Simulation summary

Neutral antisite Cu on the Ni sublattice (site 2 of 2) in Ni₂CuAl₃ (space group P2₁/m) (24-atom cell) was studied in HSE06, where its electronic DOS in a window of about ±0.4 eV centered on the Fermi energy equals 0.209 states/eV per atom. Within optB88-vdW, a (010)-oriented film of Sc₃Sb₂Te (about 12 Å thick ({110} on the underlying cubic axes)) is found to have an electronic DOS in a window of about ±0.2 eV centered on the Fermi energy of 0.676 states/eV per atom.